First-principles data

gaseous dmap, name: 1-dimethylamino-2-propoxyl radical | CCSD(T)//ωB97X-D3(BJ) (remark: not checked against measurements) | ionization energy without geometry relaxation: 8.20 eV | IE_ad (rearranged cation structure): 4.68 eV | vertical electron affinity (VEA): 1.66 eV | vertical detachment energy of the anion: 2.16 eV
isolated neutral Ni–Sb atom pair, lowest electronic state found, classical scattering, repulsive part of the potential, vs. center-of-mass energy | scalar-relativistic CCSD(T) (remark: not checked against measurements) | momentum-transfer cross section at 100 eV: 4.33 Å² | momentum-transfer cross section at 300 eV: 2.80 Å²
VSi2 in P6222 | RPBE on rescaled r²SCAN geometries (remark: not checked against measurements) | bulk ballistic G/A along [2-1-10] (T = 300 K): 0.417 ×10¹⁵ S/m²
gas-phase dissociative electron attachment e⁻ + SiMe2Br → SiMe2 + Br⁻ | PBE0-D3(BJ)//ωB97X-D3(BJ) (remark: not checked against measurements) | thermochemical threshold at 0 K: 0.05 eV
dissociation of adsorbed CHOH into adsorbed HCO and H on the Al/Sc-terminated Al3Sc(111) surface | RPBE//rev-vdW-DF2 (remark: not checked against measurements) | ΔE_rxn (species adsorbed separately): -0.47 eV
α-cristobalite SiO2(101) with a surface F concentration of 4.9 × 10¹⁴ atoms/cm², etch step (*O)SiF3 + H(g) → *OH + SiF3(g) (H• breaking the last Si-O back bond, from the O side; once the site has reacted with 2 HF), simulation box with 1.63 nm² in-plane area | rev-vdW-DF2//r²SCAN+rVV10 (remark: not checked against measurements) | initial-state adsorption energy E_ad (negative for binding): -0.05 eV | E_rxn (non-interacting products minus non-interacting reactants): 0.68 eV | reaction energy from separated reactants to separated products at the most favorable site found: 0.52 eV | energy of reaction from infinitely separated reactants to surface-bound products prior to desorption: 0.22 eV
gaseous LaCl2(NHMe), name: dichloro(methylamido)lanthanum | binary-encounter-Bethe (BEB) theory on Hartree-Fock orbitals with an ωB97M-V threshold (remark: not checked against measurements; Hartree-Fock's electronic state may differ from DFT's) | total electron ionization cross section at 10 eV: 0.175 Å² | total electron ionization cross section at 12 eV: 0.635 Å² | total electron ionization cross section at 15 eV: 3.00 Å² | total electron ionization cross section at 20 eV: 6.88 Å² | total electron ionization cross section at 30 eV: 11.8 Å² | total electron ionization cross section at 50 eV: 15.9 Å²
As_2O≡Ga• defect near the interface of Al2O3 on cation-ended In0.5Ga0.5As(001), 0.5 Å into the In0.5Ga0.5As from interface 2, the lower cation-terminated (001) face of In0.5Ga0.5As against Al2O3, total charge 0, reaction: Ga-H + H′2 → Ga-H′ + HH′ | HISS + transition-state theory with a kT/h prefactor (remark: one path at one site in one model; the reactants have a lower arrangement; not checked against measurements) | order of magnitude, log10(k/s⁻¹), of the forward rate with zero-point vibrational energy correction at 125 °C: 9.8 | order of magnitude, log10(k/s⁻¹), of the forward rate with zero-point vibrational energy correction at 400 °C: 11.3
8-formula-unit anatase TiO2 cell containing 2 Y_Ti and 1 oxygen vacancy (V_O), lowest-energy configuration found, zero stress, space group P1, axes of the ideal anatase cell with a ≤ b | PBEsol on r²SCAN+rVV10 geometries (remark: not checked against measurements; the anatase cell is probably only metastable; the anatase cell is partly reconstructed) | ⟨Z*_aa⟩ of O: -2.61 e | avg. O Born effective charge (BEC, bb component): -2.47 e | average c-axis Born charge of oxygen: -2.62 e
wurtzite ZnO, F–N complex (F_O–N_O), charge +1, spin 1/2, about Cs symmetry, nucleus: Zn with 1 N at 1.94 Å and 3 O at 1.98 to 1.99 Å, 1.94 Å from the atom with the most spin | DD-PBE0 on HSE06 geometries | quadrupole coupling constant of ⁶⁷Zn: -13.9 MHz | local spin population from Voronoi analysis: 0.012 electrons
the reaction Ni(tmeda)Cl2* + Al* → Ni(tmeda)Cl* + AlCl* on Al/Ni-terminated NiAl(110), tmeda: tetramethylethylenediamine | harmonic transition-state theory on RPBE//rev-vdW-DF2 | log10 k_fwd (s⁻¹ per site, unit coverages) at 200 °C: 12.5 | log10 k_fwd (s⁻¹ per site, unit coverages) at 300 °C: 12.5 | log10 k_fwd (s⁻¹ per site, unit coverages) at 400 °C: 12.5 | 300 °C reverse rate constant per site at unit coverages, log10(k/s⁻¹): -4.6
t-phase Hf0.5Zr0.5O2 (P42/nmc) with 6.25% Al (cation-site basis) and 1.56% compensating O vacancies (O-site basis), ε_xx = ε_yy = +1% referred to the polar phase's (111) plane, this phase's own lowest-energy orientation, one SQS realization, Hf15Zr15Al2O63 | DFT-LDA (remark: the same calculation in r2SCAN+rVV10 missed its lab check; the tetragonal cell is distorted, and is tetragonal only on average) | one third of the trace of the static dielectric tensor at fixed strain: 41.9 | strain-clamped static relative permittivity normal to the film, c axis at about 55° to the normal: 37.9 | smallest principal value of ε_r^S (static): 19.6 | intermediate principal static dielectric constant (strain-clamped): 51.6 | largest eigenvalue of the static dielectric tensor at fixed strain: 54.4
amorphous In-Ga-Zn-O (In:Ga:Zn = 2:2:1), O atom (bonded to 1 In and 2 Ga at 1.84 to 2.11 Å), quenched sample no. 4, free of defects | r²SCAN with semicore states (remark: such values missed their lab check; a learned potential made the glass) | electric quadrupole coupling constant C_Q of the O-17 nucleus: 6.69 MHz
clean W(110) surface, N atom (in C8H24N4Ta; bonded to 2 C and Ta) of reacted Ta(NMe2)5 (split into C8H24N4Ta (on W) and C2H6N (on W)), surface coverage 0.88 nm⁻² | PBEsol ΔSCF on r²SCAN+rVV10 geometries (remark: its lab check passed, but had no case like this; other products may be lower; the hole is probably overscreened in this small cell; a charge-transfer final state, so the main line may lie higher) | binding energy E_b of the nitrogen 1s level with respect to the Fermi energy after calibration to one experimental line: 398.24 eV
gas-phase reaction CH2F2 → CHF2 + H | ωB97M(2)//PBE0-D3(BJ) | enthalpy of bond dissociation at 298 K: 423.9 kJ/mol
Mo at the (10-13)[1-210] symmetric tilt grain boundary in hcp Ru, substitutional (Ru replaced), solute loading 4.5 atoms per nm² | LAK + Landauer transport (remark: the same calculation in r2SCAN missed its lab check on pure metals' clean boundaries; may not be converged) | segregation-induced change in GB specific resistance: 0.084 fΩ m² | RA: 0.402 fΩ m² | 1 − T̄ (T̄ = mean electron transmission probability): 41.5 % | conductance per area from the Landauer formula: 1.031 ×10¹⁵ S/m²
3C-SiC:As (F-43m, 0.926% of C sites, [As] = 4.5×10²⁰ cm⁻³), periodic charge-neutral doping, pristine r2SCAN lattice constants, SOC not included | r2SCAN meta-GGA (remark: not checked against measurements) | rms electron–defect scattering matrix element of the dopant multiplied by supercell volume Ω, for q = 1.44 Å⁻¹ at 0.00 eV from the conduction band edge: 100 eV Å³
zincblende GaN with 41.7% Y cation substitution, zero stress, one Ga28Y20N48 special quasirandom structure (SQS) | HSE06 on r²SCAN+rVV10 geometries (remark: not checked against measurements) | valence-band maximum relative to that of the wurtzite phase, aligned at the anions: 0.08 eV | ΔE_c relative to wurtzite (anion-aligned): -0.06 eV
Si-I, Te–vacancy complex (Te_Si–V_Si), Q = +1, S = 1/2, point group ~Cs | DD-PBE0 on HSE06 geometries | spin population summed over all Si atoms: 0.99 electrons | spin population summed over all Te atoms: 0.01 electrons
amorphous Al2O3 surface with an OH density of 7.2 nm⁻², reaction PhPO3H2 → C6H6O3P* + H* (by O-H scission; PhPO3H2 = phenylphosphonic acid), 1.11 nm² of surface per supercell | optB88-vdW//r²SCAN+rVV10 (remark: r2SCAN+rVV10 missed its lab check on barriers; a lower path may exist; one patch of a glass that a learned potential made; other bonds change too; the slab has a lower form) | transition-state energy relative to the separated reactants: -1.61 eV
elementary step cyclo[CH2CH2CH2CHCH]* ⟶ cyclo[CH2CH2CHCHCH]* + H* on the Si-terminated (111) facet of TiSi2 in the C54 structure | RPBE//rev-vdW-DF2 (remark: not checked against measurements) | ΔE_rxn (species adsorbed separately): 0.37 eV
perovskite SrTiO3 with 1 Zr for Ti in 4 formula units, (001) film clamped to the lattice of SrMoO3, space group P1, pseudocubic axes a ≤ b | DFT (PBEsol) (remark: the same calculation in PBEsol on the r2SCAN+rVV10 structure missed its lab check; for one orientation of the dopants) | optical dielectric constant along the a axis: 5.53 | ε_∞ along b: 5.54 | optical-frequency dielectric constant for E ∥ c: 5.46
[Co(H2PO4)(H2O)5]²⁺(aq), octahedral, singlet, ligand bound by 1 phosphoryl O, protonated at phosphoryl O ×2; ligand, in any protonation state: phosphate | B3LYP-D4/C-PCM with 12 explicit outer waters (remark: a structure keeps a stray imaginary mode) | mean Co–O_phosphoryl distance: 1.889 Å | Co–water bond distance (avg.): 1.926 Å | hydrogen-bond number N_HB (donor: solute, acceptor: outer waters): 10 | number of H-bonds accepted by the solute from the outer waters: 2
interstitial H near the interface of Si3N4 on the polar faces of GaN, 1.8 Å into the amorphous Si3N4 from interface 2, the N face, (000-1), of GaN against Si3N4, bonded to 1 N at charge +1, bonded to 1 Si at charge -1 | HSE06 hybrid DFT (remark: one site in one model; one charge is only metastable; the H stays a proton, with its electrons on the stack's own atoms; this method missed its lab check; includes rebonding) | ε_vert(0→+1) − E_VBM(GaN): 1.50 eV | reorganization energy in the final charge state, q = 0 → +1: 2.36 eV | offset ΔQ of the potential energy minima in the configuration coordinate diagram, +1/0: 4.4 amu^½ Å
isolated neutral Ar–Bi atom pair, head-on impact, CM-frame energies, lowest electronic state obtained | scalar-relativistic LDA (remark: not checked against measurements; lacks spin-orbit coupling, which matters here) | closest-approach distance at 1 eV: 2.552 Å | closest-approach distance at 3 eV: 2.122 Å | closest-approach distance at 10 eV: 1.785 Å | closest-approach distance at 30 eV: 1.491 Å | closest-approach distance at 100 eV: 1.167 Å
CaSi in Cmcm, Ca-Si divacancy | RPBE + transition-state theory with r²SCAN vibrations (remark: the same calculation in r2SCAN missed its lab check on diffusion in compounds; a lower path may exist; uses lower magnetic states in which it wasn't relaxed) | log₁₀ of the defect's own diffusivity parallel to b (cm²/s, not multiplied by defect concentration) at 300 °C: -19.5
a-InGaZnO4 (cooling rate 3 K/ps), O atom (bonded to 1 In, 1 Ga and 2 Zn; 2.65 Å from the defect) at an O vacancy holding one H (charge -1; as H on metal; the missing O was bonded to 2 Ga and 1 Zn; nearest metals Zn at 1.4 Å, Ga at 1.4 Å, Ga at 2.0 Å, Zn at 3.4 Å and Zn at 3.7 Å) | HSE06 on r²SCAN geometries (remark: such values missed their lab check; a learned potential made the glass; it may ionize in a larger cell; metals trap two of the electrons, and in HSE06 such forms are almost never as stable as charge +1) | electric quadrupole coupling constant C_Q of the O-17 nucleus: -3.56 MHz
B2H6 adsorbed on hydroxylated rutile SnO2(110), with 4.7 terminal OH and 4.7 bridging OH per nm², molecular adsorption, coverage 0.78 nm⁻² | r²SCAN+rVV10 | substrate deformation energy E_def,sub: 0.01 eV | E(adsorbate in adsorbed geometry) − E(relaxed free adsorbate): 0.00 eV | interaction energy of the strained adsorbate and surface in the distortion/interaction analysis: -0.31 eV | nonlocal dispersion contribution to the adsorption energy: -0.17 eV
copper in place of an nickel atom in amorphous Ni60Nb40, sample mean, one value per site | PBEsol on r²SCAN geometries (remark: not checked against measurements; a learned potential made the glass; only 2 sites gave a value) | substitution energy with bulk Cu and bulk Ni as reference states: 0.60 eV
gas-phase dissociation Rh(allyl)2⁺ → Rh(allyl)⁺ + allyl | ωB97M-V//ωB97X-D3(BJ) (remark: not checked against measurements; unsure, as CCSD(T) disagrees) | energy change on dissociation at 0 K: 3.05 eV
C11b WSi2 grain boundary (asymmetric, 70°, planes (1 -1 0)/(5 -1 -12)) | r2SCAN meta-GGA (remark: not checked against measurements) | GBE: 1.82 J m-2
HCHO adsorbed on Ir(111), with a quarter layer of O in fcc hollows (2×2), coverage 0.98 per nm², intact | rev-vdW-DF2 (remark: not checked against measurements; at best metastable, as a reacted form is lower in r2SCAN+rVV10) | ΔE_ads (negative means binding): -0.82 eV